At the DD-PBE0 level, a substitutional nitrogen impurity (N_O) in amorphous In-Ga-Zn-O of composition In:Ga:Zn = 3:2:1 (on O site, pre-defect bond distances 1.97 Å to Ga and 2.12/2.19/2.22 Å to In, E$_C$ − E$_F$ = 0, w.r.t. ½N$_2$ and ½O$_2$) (remark: a learned potential made the glass; not checked against measurements, and a related check on crystals missed; one site in one model) shows an energy required to form the defect in charge state +1 of 6.19 eV and an energy required to form the defect in charge state -1 of 3.78 eV. At the r2SCAN+rVV10//rev-vdW-DF2 level, SiHCl* dissociation to SiCl* + H* on Si-terminated RhSi(011), a MnP-type structure indexed with b < a < c (remark: not checked against measurements) shows a reaction energy with each species adsorbed separately of 0.09 eV. According to B2GP-PLYP-D3(BJ)//ωB97X-D3(BJ), H⁻ formation from gaseous SbH$_2$(SiH$_3$) by electron-induced ion-pair dissociation, leaving a rearranged SbH(SiH$_3$)⁺ fragment (remark: not checked against measurements) has a reaction threshold energy from thermochemistry at 0 K of 10.28 eV. At the r2SCAN+rVV10 level, one Mn atom on free-standing monolayer 1T-HfSe2 with one Se vacancy in the upper face (where it lands from below) shows a Bader effective charge of Mn, positive for electron loss of 0.37 e, a shortest Mn-Se distance of 2.35 angstrom and a shortest Mn-Hf distance of 2.84 angstrom. According to r²SCAN, a Ga atom (bonded to 4 O; 2.05 Å from the defect) at an O vacancy (charge +2; the missing O was bonded to 2 In, 1 Ga and 1 Zn; nearest metals Ga at 2.1 Å, In at 2.4 Å, Zn at 2.6 Å, In at 2.8 Å and Zn at 3.2 Å) in amorphous InGaZnO4 (remark: such values missed their lab check; a learned potential made the glass; includes a lasting rearrangement of the glass) has a ⁷¹Ga quadrupolar coupling constant C_Q of 18.9 MHz and a quadrupole asymmetry parameter η of 0.19. At the DD-RSH-CAM level, Ga-site Na in α-Ga$_2$O$_3$ shows a nearest-neighbour Na–O distance, charge state +1 of 2.06 angstrom, an off-center displacement of Na (charge state +1) of 0.32 angstrom, a nearest-neighbour Na–O distance, charge state 0 of 2.02 angstrom, an off-center displacement of Na (charge state 0) of 0.26 angstrom, a nearest-neighbour Na–O distance, charge state -1 of 2.10 angstrom and an off-center displacement of Na (charge state -1) of 0.09 angstrom. At the ωB97M-V/SMD//B3LYP-D4 level, the aqueous cleavage of the Si-O bond of Si(CH3)3-OSi(OH)3 (a cluster model of a silylated oxide or low-k film) by water (helped by H2PO4⁻) (direct mechanism with no adduct intermediate, 3 additional explicit waters, etchant concentration 1 mol/L) (remark: this method missed its lab check) shows an in vacuo electronic energy contribution to the free energy of activation at 25 °C of 76.7 kJ/mol, a continuum solvation correction ΔΔG_solv to the free-energy barrier at 25 °C of -30.8 kJ/mol, a zero-point energy contribution to the Gibbs free energy of activation at 25 °C of 4.7 kJ/mol, a thermal enthalpy contribution to ΔG‡ at 25 °C of -1.2 kJ/mol and a −TΔS contribution to ΔG‡ at 25 °C of 58.1 kJ/mol. At the HSE06 + Boltzmann transport with a constant mean free path level, Ta$_2$N (tantalum nitride) [P$\bar{3}$m1, #164] (at the r2SCAN equilibrium geometry) (remark: not checked against measurements) shows a Δρ$_⊥$/ρ$_0$ (orbital, averaged over three axes, Bλ = 100 T·nm) of 1.4 %, a Δρ$_⊥$/ρ$_0$ (orbital, averaged over three axes, Bλ = 1000 T·nm) of 31 %, a three-axis-averaged longitudinal orbital magnetoresistance at Bλ = 100 T·nm of 0.64 % and a three-axis-averaged longitudinal orbital magnetoresistance at Bλ = 1000 T·nm of 14 %. According to PBEsol ΔSCF on r2SCAN+rVV10 geometries, a C atom (in C5H15N2Si; bonded to 3 H and N; one of 4 alike) of reacted SiMe2(NMe2)2 (split into C5H15N2Si (on W) and CH3 (on W)) on bare W(110) surface (surface coverage 0.88 nm⁻²) (remark: not checked against measurements; other products may be lower; the hole is probably overscreened in this small cell; a charge-transfer final state, so the main line may lie higher) has a C 1s core-electron binding energy shift (ΔCEBE) from C attached to 3 H and one N in an isolated SiMe2(NMe2)2 molecule after adding the work function of the surface without adsorbate of -0.01 eV. At the r2SCAN + Landauer transport level, the asymmetric 46.4° grain boundary (12 -11 5)/(16 -3 -5) (Σ29) in CsCl-type NiAl (remark: this method missed its lab check on pure metals' clean boundaries; may not be converged) shows a Sharvin-corrected specific resistance of 0.665 fΩ m², an average reflection probability R for electrons incident from the (12 $\bar{1}$1 5) grain of 42.1 %, an average reflection probability R for electrons incident from the (16 $\bar{3}$ $\bar{5}$) grain of 39.0 % and a specific Landauer conductance (per unit area) of 0.6100 ×10¹⁵ S/m². According to ωB97X-D3(BJ), gaseous InCl(OiPr)⁻ (singlet, anion of: chloro(isopropoxo)indium) has a zero point energy (ZPE) of 2.661 eV. At the r²SCAN level, yttrium and gadolinium co-doped monoclinic HfO$_2$ (P21/c) on 6.25% and 6.25% of cation sites respectively, with 3.12% of O sites vacant for charge compensation (zero stress, one Hf$_{28}$Y$_2$Gd$_2$O$_{62}$ special quasirandom structure (SQS)) (remark: not checked against measurements) shows a shortest axis of the pseudocubic unit cell of 5.164 angstrom, a b$_{pc}$ (a$_{pc}$ ≤ b$_{pc}$ ≤ c$_{pc}$) of 5.209 angstrom and a largest pseudocubic lattice parameter of 5.326 angstrom. At the LAK level, the W-Al compound WAl$_{12}$ [Im$\bar{3}$, #204] (at the r2SCAN equilibrium geometry) shows a mean Fermi velocity v$_F$ of 6.41 ×10⁵ m/s. At the dielectric-dependent r2SCAN hybrid on r2SCAN geometries level, the basal 90° Shockley partial in SiC [P63mc] (4H polytype, Burgers vector 1/3⟨1-100⟩, line along ⟨11-20⟩, glide plane (0001), core structure: glide set, with the double-period reconstruction, dipole array with cores 19 Å apart) (remark: the same calculation in HSE06 missed its lab check) shows an energy of the highest occupied state above the bulk valence band maximum, taken over both cores, for a bulk band gap of 3.51 eV of 0.51 eV and a LUMO energy above the bulk valence-band edge, both cores considered, with a bulk bandgap of 3.51 eV of 3.28 eV. At the ωB97M-V/SMD//B3LYP-D4 level, the first transition state in the aqueous cleavage of the Si-C bond of Si(OSiH3)(OH)2-CH3 (a cluster model of a low-k organosilicate) by HF2⁻ (3 further explicit waters, etchant at 1 mol/L, associative path; at this point: Si-F forms and H transfer) shows a Wiberg bond index of the Si–C bond to the leaving group of 0.80, an IAO charge on the central Si atom of 1.82 e, a net atomic charge of the leaving C from IAO population analysis of -0.94 e and a Wiberg bond index of the forming Si–F bond of 0.14. At the PBEsol ΔSCF on r2SCAN+rVV10 geometries level, a B atom (bonded to 3 Cl, and to O of the surface) of intact adsorbed BCl3 on bare MgO(100) surface (surface coverage 0.71 nm⁻²) (remark: its lab check passed, but had no case like this; a bond of the surface opens) shows an E$_B$(B 1s) (adsorbate-free surface E$_{vac}$ = 0, calibrated to one experimental line) of 197.43 eV. According to rev-vdW-DF2, SiBr2I adsorbed on Si-terminated ZrSi2(021) (axes c < a < b) (remark: this method missed its lab check) has a formation energy relative to HBr(g), SiH$_4$(g), HI(g) and H$_2$(g) of -3.60 eV. According to DFT-LDA, ZrO$_2$ (polar orthorhombic, No. 29) doped with Y and V on 3.12% and 3.12% of the cation sites respectively (cell and ions relaxed to zero stress, single Zr$_{30}$YVO$_{64}$ SQS cell, single-domain state, 1 along the long axis, 3 along P measured from the fluorite phase) (remark: not checked against measurements) has a piezoelectric tensor component d$_{33}$ of -3.4 pm/V, a piezoelectric tensor component d$_{31}$ of -2.9 pm/V, a piezoelectric tensor component d$_{32}$ of -3.3 pm/V, a piezoelectric tensor component d$_{15}$ of -2.8 pm/V, a piezoelectric tensor component d$_{24}$ of 9.7 pm/V and a d$_{33}$,f of a substrate-clamped film along the c axis of -5.39 pm/V. At the optB88-vdW//r2SCAN+rVV10 level, the reaction [C4H9S]* + Hf(NMe2)4 → NMe2* + [C4H9S]Hf(NMe2)3 (Hf(NMe2)4 = tetrakis(dimethylamido)hafnium) at a full inhibitor layer of butanethiol (bound by BuSH + OH* → C4H9S* + H2O; 3.3 per nm²) on amorphous HfO$_2$ with 6.7 OH per 100 Å² of surface (slab cell with a surface area of 1.19 nm²) (remark: not checked against measurements; from a constrained structure, not a true saddle; one patch of a glass that a learned potential made) shows a TS energy relative to separated reactants of -0.14 eV and an activation energy E$_a$ referenced to the adsorbed state of 0.99 eV. According to a collision-limit estimate on CCSD(T)//PBE0-D3(BJ), the gas-phase reaction WI3 → WI2 + I (remark: not checked against measurements) has a log10 k$_∞$ (s⁻¹), upper bound, 200 °C of -15.4, a log10 k$_∞$ (s⁻¹), upper bound, 300 °C of -9.7 and a log10 k$_∞$ (s⁻¹), upper bound, 400 °C of -5.7. According to DD-PBE0 on HSE06 geometries, the vacancy in Ge (at the measured lattice, charge -3, spin 1/2, about C1 symmetry, nucleus: Ge with 4 Ge at 2.46 to 2.51 Å, 5.68 Å from the atom with the most spin) (remark: probably depends on the cell's size; sensitive to the k-mesh) has a net spin within the atom's Voronoi cell of 0.017 electrons. At the LAK ΔSCF on r2SCAN geometries level, an O atom (neighbours In at 2.04 Å (which has 4 O), In at 2.06 Å (5 O), In at 2.09 Å (5 O); 2.54 Å from the defect) at an O vacancy (charge 0; the missing O was bonded to 2 In and 1 Ga; nearest metals Ga at 1.6 Å, In at 2.2 Å, In at 2.6 Å, Ga at 3.0 Å and In at 3.6 Å) in amorphous indium gallium oxide with an atomic In:Ga ratio of 3:1 (remark: not checked against measurements; a learned potential made the glass) shows an O 1s XPS binding energy shift vs. the mean over O atoms in the defect-free film of 0.08 eV. According to PBE0-D3(BJ), the gas-phase reaction MoCl2(OH)3 → MoCl2(OH)2 + OH (remark: not checked against measurements) has a bond dissociation enthalpy (BDE) at 298 K of 285.8 kJ/mol and a ΔrS(298 K, 1 bar) of 165 J/(mol K). At the r2SCAN-D4//ωB97X-D3(BJ) level, the gas-phase oxidative addition Ru(dmbd)(CO)2 + CH4 → RuH(dmbd)(CH3)(CO)2 (dmbd: 2,3-dimethylbutadiene) (remark: the same calculation in ωB97M-V missed its lab check on transition metals' reaction enthalpies; a species has a lower, rearranged form; the path may end in a higher isomer of the product) shows a molar reaction enthalpy Δ$_r$H at T = 298 K of 30.9 kJ/mol.